Calculations on Y₂Ir₃Zn (R-3m) with AM05 yield an average DOS within approximately ±0.2 eV of the Fermi level of 0.689 states/eV per atom.
Calculations on famatinite Cu₃SbS₄ (uniaxial strain ε = +1% along [100]) with r2SCAN yield an average DOS within approximately ±0.2 eV of the Fermi level of 0.151 states/eV per atom, an energy relative to the unstrained structure of 0.318 meV per atom and a uniaxial stress (tension positive) of 0.507 GPa.
Calculations on InGa₃N₂As₂ (R3m) with HSE06 yield an average DOS within approximately ±0.2 eV of the Fermi level of 0.128 states/eV per atom.
With PBEsol+SOC, we obtain for TiNb2Cr (P4/mmm) (on the lattice of TiV2Cr) an average DOS within approximately ±0.2 eV of the Fermi level of 1.213 states/eV per atom.
Calculations on CaCuC₂ (Amm2) with HSE03 yield an average DOS within approximately ±0.2 eV of the Fermi level of 0.245 states/eV per atom and a Fermi velocity averaged over the Fermi surface of 5.418 10⁵ m/s.
Calculations on rutile IrO₂ with PBEsol yield an average DOS within approximately ±0.2 eV of the Fermi level of 0.468 states/eV per atom, a direction-averaged ωp of 3.943 eV, an ωp (basal plane) of 4.254 eV, an intraband plasma frequency ωp (E ∥ c) of 3.231 eV, a product of resistivity and electron mean free path, averaged over directions of 11.90 10⁻¹⁶ Ω m² and an in-plane ρλ product of 10.65 10⁻¹⁶ Ω m².
Calculations on SrAl₂H₂ (P-3m1) (constrained to the SrGa₂H₂ lattice) with revTPSS yield an average DOS within approximately ±0.2 eV of the Fermi level of 0.073 states/eV per atom.
Calculations on Heusler MnCo₂Ge (-4.5% isotropic strain within the (001) plane) with HSE06 yield an average DOS within approximately ±0.2 eV of the Fermi level of 0.338 states/eV per atom, a spin polarization near EF of -1.15 %, a largest local spin magnetic moment μ_spin of 3.559 Bohr magnetons, an energy relative to the unstrained structure of 39.14 meV per atom and an average in-plane stress (σxx + σyy)/2 (tensile > 0) of -12.90 GPa. Experimentally, unstrained MnCo2Ge (L21, Fm-3m) has an ordered moment of 3.6 μB (for Mn).
With r2SCAN-L, we obtain for Ca₂PtGaO₆ (R-3) (at 12 gigapascals) an average DOS within approximately ±0.2 eV of the Fermi level of 0.512 states/eV per atom.
With SCAN, we obtain for Cr₄N (Cmmm) (at 7.5 gigapascals) an average DOS within approximately ±0.2 eV of the Fermi level of 1.067 states/eV per atom.
With vdW-DF-cx, we obtain for ScNi₅ (Cmmm) an average DOS within approximately ±0.2 eV of the Fermi level of 1.203 states/eV per atom, a spin polarization near EF of -43.94 % and a largest local spin magnetic moment μ_spin of 0.242 Bohr magnetons.
Calculations on VMo (Cmmm) with HSE06 yield an average DOS within approximately ±0.2 eV of the Fermi level of 0.728 states/eV per atom and a Fermi velocity averaged over the Fermi surface of 6.079 10⁵ m/s.
Calculations on SrRuSi₃ (I4mm) with LAK yield an average DOS within approximately ±0.2 eV of the Fermi level of 0.411 states/eV per atom.
Calculations on Ta₂Ru (I4/mmm) with WC yield an average DOS within approximately ±0.2 eV of the Fermi level of 0.868 states/eV per atom and a Fermi velocity averaged over the Fermi surface of 3.950 10⁵ m/s.
Calculations on Ti3Ir2Pt (P4/mmm) (-2.4% biaxial strain in the (001) plane) with r2SCAN yield an average DOS within approximately ±0.2 eV of the Fermi level of 0.924 states/eV per atom, an energy relative to the unstrained structure of 23.02 meV per atom and an average in-plane stress (σxx + σyy)/2 (tensile > 0) of -10.13 GPa.
Calculations on RuZn₆ (Fm-3m) with HSE06 yield an average DOS within approximately ±0.2 eV of the Fermi level of 0.327 states/eV per atom.